[r²SCAN+rVV10] Zn-Zr co-doped wurtzite AlN with 16.7% Zn and 16.7% Zr on the cation sites, (0001) film, -3% biaxial strain, one Al32Zn8Zr8N48 SQS: mean Born effective charge of N, ⊥ c = -2.72 e, mean Born effective charge of nitrogen parallel to the c axis = -2.85 e
[r²SCAN+rVV10] Ruddlesden-Popper Sr2TiO4 with 2 Al for Ti and 1 O vacancy in 4 formula units, lowest arrangement found, stress-free, space group Cmmm, the ideal Ruddlesden-Popper cell's axes a ≤ b (remark: not checked against measurements): a = 3.854 Å, b lattice parameter = 3.856 Å, lattice constant c = 12.362 Å, V/Z = 91.85 Å3, mean interoctahedral B–X–B bond angle = 180.0 degrees
[transition-state theory on r²SCAN+rVV10] amorphous Ta2O5 with 4.7 OH per 100 Å² of surface, reaction O-H* + Ru(chd)(CO)3 → O-Ru(CO)3(chd·H)* (Ru(chd)(CO)3 = tricarbonyl(1,3-cyclohexadiene)ruthenium), in-plane cell area 1.27 nm², pressure of the gas 10 Pa (remark: this method missed its lab check on sticking probabilities; one patch of a glass that a learned potential made; other bonds change too; the slab has a lower form; with estimated vibrations): log10 of the reverse rate constant in s⁻¹ at 250 °C = 3.1
[harmonic transition-state theory on RPBE//rev-vdW-DF2] decomposition of surface-bound Al(CH3)I2 to surface-bound Al(CH3)I and iodine adatom on Mo(111): 200 °C forward rate constant, log10(k/s⁻¹) = 11.6, 300 °C forward rate constant, log10(k/s⁻¹) = 11.7, 400 °C forward rate constant, log10(k/s⁻¹) = 11.7, 300 °C reverse rate constant per site at unit coverages, log10(k/s⁻¹) = 7.0, log10 γ at 300 °C, γ = reaction probability per gas-surface collision = 0.0
[ωB97M-V//r²SCAN+rVV10] model SiOCH: methylated a-SiO2, 2.8 Si-CH3 nm⁻², 1.4 OH nm⁻², reaction O-H* + AlMe2(OiPr) → O-AlMe(OiPr)* + CH4 (AlMe2(OiPr) = isopropoxodimethylaluminium), 1.45 nm² supercell (remark: not checked against measurements; one patch of a glass that a learned potential made; the slab may have a lower form): energy of the adsorbed products relative to the separated reactants = -2.49 eV, reaction energy to the fully separated products, referenced to the separated reactants = -2.30 eV, E_des of the gaseous product = 0.20 eV
[optB88-vdW//rev-vdW-DF2] Ti(HBr)(NH)(a) → Ti(NH)(a) + HBr(a), TiN(100), N/Ti termination (remark: the same calculation in rev-vdW-DF2 missed its lab check; freeing the products takes more than this barrier; a reactant or product has no intact minimum): energy barrier for the surface reaction from the adsorbed initial state = 0.39 eV
[HSE06 on r²SCAN+rVV10 geometries] 4-layer stack of H-MoTe2 in AbA BcB AbA BcB stacking, atomic planes listed from the bottom, A/B/C for anions and a/b/c for cations (remark: not checked against measurements): Γ-point valence band edge referenced to the upper vacuum level = -5.179 eV, proportion of the valence-band-edge state localised in layer 1 from the bottom = 11 %, proportion of the valence-band-edge state localised in layer 2 from the bottom = 44 %, proportion of the valence-band-edge state localised in layer 3 from the bottom = 36 %, proportion of the valence-band-edge state localised in layer 4 from the bottom = 8 %, E_CBM(0.60 Γ→K) − E_vac (top side) = -3.809 eV
[ωB97M-V/C-PCM//B3LYP-D4] splitting of the silicon model compound Si(SiH3)2(OH)-SiH3 at the Si-Si bond by the HF2⁻ anion in water, 3 additional explicit waters, etchant concentration 1 mol/L, associative mechanism, alternative to the lowest-energy path located (remark: this method missed its lab check): Gibbs free energy barrier at 25 °C (largest rise from the reactants or any preceding minimum) = 79.5 kJ/mol
[r²SCAN-D4//ωB97X-D3(BJ)] gas-phase dissociative ionization e⁻ + SiF2(OSiMe3) → SiF2⁺ + OSiMe3 + 2 e⁻ (remark: not checked against measurements): thermodynamic threshold energy at 0 K = 14.30 eV
[harmonic transition-state theory on rev-vdW-DF2] reaction Ir(Me-amd)(CO)* → Ir(Me-amd)* + CO* on Ir(111), Me-amd: N,N'-dimethylacetamidinate (remark: this method missed its lab check on barriers): 200 °C forward rate constant, log10(k/s⁻¹) = 8.9, 300 °C forward rate constant, log10(k/s⁻¹) = 9.9, 400 °C forward rate constant, log10(k/s⁻¹) = 10.7, 300 °C reverse rate constant per site at unit coverages, log10(k/s⁻¹) = 7.9
[LC-ωPBE-D3(BJ)/SMD//B3LYP-D4 with no outer waters] aqueous conversion of [Ti(C6H4O2)2(H2O)2] (distorted octahedral, singlet, ligand bound by 4 phenolic O) to [Ti(C6H4O2)(C6H5O2)(OH)(H2O)] (octahedral, singlet, ligand bound by 3 phenolic O and 1 phenolic OH, protonated at coordinated phenolic O), balanced by liquid water; ligand, in any protonation state: catecholate (remark: not checked against measurements): standard Gibbs energy change (ΔG°, 25 °C) = -6.1 kJ/mol
[DFT (r2SCAN)] S at the coincidence interface of Rh(111) with Si-terminated 3C-SiC(111), most stable interstitial site, one solute atom per 0.75 nm², matched at 4:3 surface cells, rotated by 30°, SiC strained by 0.7% and 0.7% (remark: not checked against measurements; an idealized interface, with no sites tried inside the SiC): segregation energy from substitutional solution in bulk rhodium (negative when the solute is bound) = -0.08 eV
[harmonic transition-state theory on RPBE//rev-vdW-DF2] reaction acac* → CH3CCHC(CH3)O* + O* on Al/Sc-terminated Al3Sc(111), acac: acetylacetonate: 200 °C forward rate constant, log10(k/s⁻¹) = 5.9, 300 °C forward rate constant, log10(k/s⁻¹) = 7.0, 400 °C forward rate constant, log10(k/s⁻¹) = 7.8, 300 °C reverse rate constant per site at unit coverages, log10(k/s⁻¹) = -4.1
[PBEsol (partly with r²SCAN force constants) + T-matrix and Boltzmann transport] wurtzite BeO (P63mc, hexagonal), point defect C_Be, 1×10²⁰ cm⁻³ defects in the -4 charge state, C displaced on relaxation into an interstitial–vacancy-like pair, without phonon–carrier scattering (remark: the same calculation in r2SCAN missed its lab check on dopants that give free carriers; the defect's scattering is probably a little low): phonon thermal conductivity normal to the c-axis at 300 K = 93.9 W m⁻¹ K⁻¹, lattice thermal conductivity along the c axis at 300 K = 99.4 W m⁻¹ K⁻¹
[HSE06-D3(BJ)//r²SCAN+rVV10] amorphous Al2O3 with 7.2 OH per nm², reaction O-H* + Ru(tmm)(CO)3 → O-Ru(CO)3(tmm·H)* (Ru(tmm)(CO)3 = tricarbonyl(trimethylenemethane)ruthenium) at a full inhibitor layer of ethanol (bound by EtOH + OH* → C2H5O* + H2O; 5.4 per nm²), less one molecule per cell,, 1.11 nm² cell (remark: not checked against measurements; one patch of a glass that a learned potential made; the slab has a lower form): transition-state level, with the zero of energy at the separated reactants = 2.40 eV, Ea from the adsorbed state = 3.15 eV, ETS(inhibited) − ETS(uninhibited), each at its best site = 1.74 eV, energy of the adsorbed products relative to the separated reactants = 1.77 eV
[r²SCAN+rVV10] adsorption structure of HfBr4 on bare, non-hydroxylated α-MoO3(010), adsorbed as the whole molecule, 0.77 per square nanometre: distortion energy of the surface on adsorption = 0.12 eV, E_def(adsorbate) = 0.26 eV, adsorbate-surface interaction energy relative to the deformed fragments = -0.99 eV, E_ads,nl (nonlocal dispersion part of the adsorption energy) = -0.46 eV, ΔZPVE upon adsorption = 0.01 eV, highest normal-mode wavenumber of the adsorbate in the harmonic approximation = 262 cm-1
[hybrid DFT (HSE06)] an interstitial N2 molecule in amorphous In-Ga-Zn oxide (In:Ga:Zn = 1:4:1), mean over sites beside voids, Fermi level at the conduction band minimum, against N2 gas (remark: a learned potential made the glass; not checked against measurements; without dispersion): charged-state formation energy (q = 0) = 1.45 eV
[RPBE//rev-vdW-DF2] Ru(tmm)(CO)2* dissociation to Ru(CO)2* + tmm* on the (10-11) facet of ruthenium, tmm: trimethylenemethane (remark: this method puts whole depositions too far uphill): ΔrE for separately adsorbed species = -0.35 eV
[ωB97M-V/SMD//B3LYP-D4] Ge-Si bond breaking by NH3(aq) in SiGe modeled as a Ge(SiH3)(OH)2-SiH3 cluster, 3 more waters included explicitly, 1 mol dm⁻³ etchant, proceeds directly with no adduct (remark: this method missed its lab check; ωB97M-V's barriers for Ge and SiGe are far above those from measured etch rates): gas-phase electronic energy component of the Gibbs free energy of activation at 25 °C = 113.6 kJ/mol, continuum solvation contribution to ΔG‡ at 25 °C = -25.8 kJ/mol, ZPE part of the Gibbs barrier (25 °C) = -3.0 kJ/mol, thermal enthalpy contribution to the Gibbs free energy of activation at 25 °C = -3.8 kJ/mol, −TΔS‡ at 25 °C = 59.9 kJ/mol
[r²SCAN with semicore states] amorphous In-Ga-Zn oxide (In:Ga:Zn = 1:1:2), O atom (bonded to 2 Ga and 2 Zn at 1.84 to 2.24 Å), defect-free, quenched sample 4 (remark: such values missed their lab check; a learned potential made the glass): ¹⁷O C_Q = -3.12 MHz
[r²SCAN-D4//ωB97X-D3(BJ)] the gas-phase protolysis Co(acac)2 + HCl → Co(acac)Cl + Hacac, Hacac: acetylacetone (enol), acac: acetylacetonate (remark: the same calculation in ωB97M-V missed its lab check on transition metals' reaction enthalpies): enthalpy of reaction at 298 K = 32.2 kJ/mol
[LAK on r²SCAN geometries] amorphous 2:2:1 indium-gallium-zinc oxide, Ga atom (bonded to 5 O; 3.28 Å from the defect) at interstitial H (charge -1; as H on metal; nearest metals In at 1.9 Å, In at 1.9 Å, Zn at 3.0 Å, Ga at 3.3 Å and In at 3.4 Å) (remark: such values missed their lab check; a learned potential made the glass; usually not the lowest form at this charge; the sign means little, as η is near 1): C_Q(⁷¹Ga) = -18.5 MHz
[PBEsol ΔSCF on r²SCAN+rVV10 geometries] adsorbate-free (111) surface of CoSi2 with Si/Co/Si as its top three atomic layers, surface Co atom (bonded to 7 Si, and to Cl of the adsorbate; 0.5 Å below the adsorbate-free surface's top heavy atom) beside reacted WCl5 (split into Cl2W (on Co and Si), 2 × Cl (on Si) and Cl (on Co and Si)), surface concentration Γ = 0.91 nm⁻² (remark: its lab check passed, but had no case like this; other products may be lower): Co 2p3/2 chemical shift referenced to the substrate's own Co 2p3/2 line = -0.19 eV
[ωB97M-V/SMD//B3LYP-D4 with no outer waters] aqueous conversion of [Co(C4H4O6)(H2O)4]⁺ (octahedral, singlet, ligand bound by 1 alcohol O and 1 carboxyl O, protonated at alcohol O and carboxyl O) to [Co(C4H4O6)(H2O)3]⁺ (octahedral, singlet, ligand bound by 1 alcohol OH and 2 carboxyl O, protonated at alcohol O and coordinated alcohol O), balanced by liquid water; ligand, in any protonation state: L-tartrate (remark: not checked against measurements): standard Gibbs energy change (ΔG°, 25 °C) = 13.5 kJ/mol
[RPBE on r²SCAN geometries] Ru_Ti in a-TiSi, site-averaged (remark: not checked against measurements; a learned potential made the glass; sites were chosen for an easy hop of the host's atom): hopping barrier to a neighbouring vacant Ti site = 0.81 eV
[DFT (r2SCAN)] cubic GaAs (F-43m, cubic), APB on (110), translated parallel to the fault from the ideal position, 2×10²⁰ valence-band holes per cm³: expansion normal to the fault plane = 0.033 Å
[ωB97X-D3(BJ)] gaseous ReI3⁺, quartet, cation of: rhenium triiodide: zero-point vibrational energy (ZPVE) = 0.058 eV
[DFT (r2SCAN)] amorphous 4:2:3 indium-gallium-zinc oxide, In atom (bonded to 6 O at 2.09 to 2.26 Å), pristine structure from quench run 1 (remark: such values missed their lab check, which had only other elements; a learned potential made the glass): ¹¹⁵In quadrupole coupling C_Q (eQV_zz/h) = -66 MHz, EFG tensor asymmetry = 0.72
[optB88-vdW//r²SCAN+rVV10] non-crystalline Si3N4 with 4.3 surface NH2 and 4.3 surface NH per square nanometer, MoCl5 adsorbed on a full inhibitor layer of CF3C2H4SH (bound by CF3C2H4SH + NH2* → C3H4SF3* + NH3; 3.4 per nm²), less one molecule per cell,, 1.16 nm² supercell (remark: not checked against measurements; one patch of a glass that a learned potential made; the reference layer relaxed to a lower form; the slab has a lower form): energy of molecular adsorption, with negative values meaning bound = -1.23 eV
[DFT (PBEsol)] zincblende Ge0.5Si0.5 (F-43m, cubic), point defect Ni_i, ordered approximant, zero net defect charge (remark: rough, as an atom is too loosely held to be harmonic): stretching force constant between nickel and each of its 3 nearest silicon atoms = 3.8 eV/Å², stretching force constant between nickel and each of its 3 nearest germanium atoms = 3.1 eV/Å², spring constant along the line from nickel to the 4th closest silicon atom = -0.2 eV/Å²
[detailed balance with unit sticking on r²SCAN+rVV10//rev-vdW-DF2] NbBr3 adspecies on the Si termination of NbSi2(10-12) (remark: the same calculation in rev-vdW-DF2 missed its lab check on binding energies; the surface itself rearranges): lg(k_des/s⁻¹) at T = 200 °C = -29.5, lg(k_des/s⁻¹) at T = 300 °C = -21.1, lg(k_des/s⁻¹) at T = 400 °C = -15.2
[scalar-relativistic ωB97M-V] isolated neutral As–Au atom pair, collision: head-on, energy: CM frame, electronic state: lowest found (remark: not checked against measurements): minimum internuclear distance at a collision energy of 1000 eV = 0.685 Å, minimum internuclear distance at a collision energy of 3000 eV = 0.505 Å